Calculated properties

When a Pca2_1 Hf0.5Zr0.5O2 (010) slab in vacuum (6 cation layers) (P ∥ c, alternating Hf/Zr planes, 2 O_ads (peroxo) per face per 27 Å²) is calculated with HSE06 on r2SCAN+rVV10 geometries (remark: not checked against measurements; the k-mesh can miss a band edge), the ionisation energy (mean of both faces) is 8.80 eV, the electron affinity (mean of both faces) is 4.63 eV and the computed band gap (counting any surface states) is 4.17 eV.

When a Pca2_1 HfO2 (011) slab in vacuum (8 cation layers) (c-axis polarization, 1 NH3 added to each side of the slab, in-plane cell area 37 Å²) is calculated with one-shot HSE06 on r2SCAN+rVV10 orbitals and geometries (remark: this method missed its lab check; it may have no barrier to the lower form; sensitive to the arrangement of H; only metastable; the k-mesh can miss a band edge), the ionisation energy (from the bulk band edge, polarization's positive face) is 6.21 eV and the ionisation energy (from the bulk band edge, polarization's negative face) is 8.62 eV.

When a Pca2_1 ZrO2 (011) slab in vacuum (8 cation layers) (polar c axis, OH⁻ groups added to the positive face and H⁺ ions to the negative face, 2 of each per 38 Å² surface cell) is calculated with HSE06 on r2SCAN+rVV10 geometries (remark: this method missed its lab check; sensitive to the arrangement of H; the k-mesh can miss a band edge), the ionisation energy (from the bulk band edge, polarization's positive face) is 6.49 eV and the ionisation energy (from the bulk band edge, polarization's negative face) is 5.87 eV.